First-principles data

Formula & Space group & System & Functional & Result \\
\hline
Ca$_2$Ag & I4/mcm & - & PET-OMAD-S (machine-learned potential) & ΔH$_f$ -0.22 eV/atom \\
LuSi$_2$NbO$_8$ & I-4 & Va$_\text{Si}^{0}$ center (site 1 of 2), 60-atom supercell, elemental reference states & GGA-PBEsol & ΔE$_f$ 12.79 eV \\